Simulation summary

compound, space group, case, functional, remark, work function φ [eV]
Ti₂NbSn intermetallic, "Cmcm, No. 63", "(110)-oriented surface, 10.4 Å film", vdW-DF3-opt2, -, 4.34
Ba2TaAs3, Cmcm, "(100) surface, 19.2 Å film", r2SCAN+SOC, -, 2.00
manganese molybdenum phosphide (MnMoP₂), "P6₃/mmc, No. 194", "(112̄0)-oriented surface, 4.8 Å film", HSE12, doubtful, 4.60
AsMnS₄, "C2/m, No. 12", "ultrathin sheet, 2 layers", DFT-LDA, -, 5.87
Ca₃Mg₃In₂Ga intermetallic, -, "(101̄0) slab, about 14 Å thick (on the ordered crystal's own axes), with Ba for the outermost Ca", HSE06 hybrid DFT, -, 2.60
Ti₃InAl₂ intermetallic, "P4/mmm, No. 123", "(110)-oriented surface, 8.1 Å film", r2SCAN+D3(BJ)-ATM, -, 4.12
C₂SiTi, "P4̄m2, No. 115", "(100)-oriented surface, 4.8 Å film", MS-PBEl, -, 4.24
strontium monogermanide (SrGe), -, "(001) slab, about 10 Å thick, with Ca for the outermost Sr", r2SCAN meta-GGA, doubtful, 3.48
zirconium nitride (Zr₄N₅), "I4/m, No. 87", "(100)-oriented surface, 7.2 Å film", DFT (PBEsol), -, 2.27
FePd2Zn, -, "(110) film, about 8 Å thick, with Ga for the outermost Zn", DFT (PBEsol), -, 4.67
barium copper selenide (BaCuSe₂), -, "(001) slab, about 9 Å thick (on the ordered crystal's own axes)", HSE06 hybrid DFT, -, 5.36
strontium rhodium palladium phosphide (SrRhPdP₂), "I4̄m2, No. 119", "(100)-oriented surface, 8.3 Å film", r2SCAN+rVV10, -, 3.74
strontium lanthanum selenide (SrLa₄Se₅), "I4/mmm, No. 139", "(110)-oriented surface, 6.0 Å film", HSE06 hybrid DFT, -, 2.40
Co₃NiCu₂ intermetallic, "P6̄m2, No. 187", "(112̄0)-oriented surface, 6.2 Å film", r2SCAN meta-GGA, -, 4.44
Ta4SiSe8, F-43m, "(001) surface, 15.5 Å film", DFT (PBEsol), -, 4.25
Ti6GaC, R-3, "(11-20) surface, 11.6 Å film", HSE06 hybrid DFT, -, 3.51
CNNbTi, "I4₁md, No. 109", "(110)-oriented surface, 4.6 Å film", DFT (PBEsol), -, 3.77
NbMo8, I4/mmm, "(110) surface, 13.3 Å film", DFT-LDA, -, 4.43
gadolinium platinum silicide (GdPtSi), "I4₁md, No. 109", "(110)-oriented surface, 4.3 Å film", r2SCAN meta-GGA, -, 3.55
hafnium zirconium tantalum silicide (HfZrTa₂Si₂), "I4mm, No. 107", "(100)-oriented surface, 3.8 Å film", rev-vdW-DF2, -, 4.15
Au4Cu2Zn3, C2/m, "(010) surface, 5.7 Å film", DFT (PBEsol), -, 4.74
RhCo₂Ni intermetallic, "P3m1, No. 156", "(112̄0)-oriented surface, 3.8 Å film", HSE06 hybrid DFT, -, 4.37
BaPt₂Al₂ intermetallic, "P4/nmm, No. 129", "(100)-oriented surface, 8.9 Å film", MS1, -, 3.28
barium gold silicide (BaAu₃Si), "I4mm, No. 107", "(100)-oriented surface, 4.7 Å film", HSEsol+SOC, -, 3.41